Mg2PdAu8 (1 1 0) surface (C2/m), 3.9 Å film / PBEsol / workfunction: 4.66 eV
Ca2SnO4 (Pbam), Te substituting for Ca, 1 in 8 / PBEsol / energy of substitution: 6.28 eV
Y4Se3S (Pm-3m), substitutional titanium on the yttrium site (next to 6 Se), 1 in 16 / r²SCAN (remark: doubtful: the average over energy may be far from the value at the Fermi level itself, and can even change the other way) / near-Fermi-level density of states (DOS, window half-width ≈ 0.4 eV): 0.515 states/eV per atom
Rh2NiZn3 (P-3m1) / PBEsol / elastic stiffness coefficient c33: 352.0 GPa / elastic stiffness coefficient c44: 62.42 GPa / VRH Poisson's ratio: 0.328 / polycrystalline longitudinal elastic wave velocity v_l: 5.365 km s⁻¹ / aggregate shear-wave velocity V_S: 2.712 km s⁻¹ / Debye characteristic temperature from elastic data: 388.6 K
Hf6HgBi2 (P-62m) / HSE06 / near-Fermi-level density of states (DOS, window half-width ≈ 0.4 eV): 0.420 states/eV per atom
CaSnO3 (R-3), (10-11) surface, 18.2 Å film / TM (remark: doubtful: it includes the strain energy of another functional's geometry) / surface energy σ: 1.48 J/m2
HfRu2Si2 (I4/mmm), (100) surface, 6.1 Å film / r²SCAN / mean distance to the closest neighbouring atom: 2.441 Å / geometric slab thickness excluding atomic radii: 4.230 Å / min. internuclear distance: 2.285 Å
orthorhombic perovskite ScCrO3 (0 0 1) surface, 7.5 Å film / HSE06 (remark: not the ground state) / surface energy σ: 1.78 J/m2